DFT results

When a Zn atom (in ClZn; bonded to Cl, and to 3 Cu of the surface) of reacted ZnCl2 (split into ClZn (on Cu) and Cl (on Cu)) on pristine Cu(111) (θ = 1.14 nm⁻²) is calculated with r²SCAN+rVV10 (remark: other products may be lower), the d_Zn-Cl is 2.10 Å, the shortest Zn–Cu bond length to the surface is 2.44 Å, the longest Zn–Cu bond length to the surface is 2.47 Å and the height along the surface normal, measured from the adsorbate-free slab's topmost heavy atom is 2.0 Å.